MACE-MPA-0 (machine-learned potential) gives LaPtPdIn [P63mc] a ΔH$_{f}$ of -0.88 eV/atom. PBEsol predicts that Ti3TaC2N2 [R-3m] has a ΔH$_{f}$ of -1.39 eV/atom. LDA gives Re$_{5}$Fe [No. 65] (remark: doubtful: it includes the strain energy of another functional's geometry) a ΔH$_{f}$ of 0.09 eV/atom. MACE-MPA-0 (machine-learned potential) predicts that SnPb$_{2}$STe$_{2}$ [No. 12] has a ΔH$_{f}$ of -0.40 eV/atom.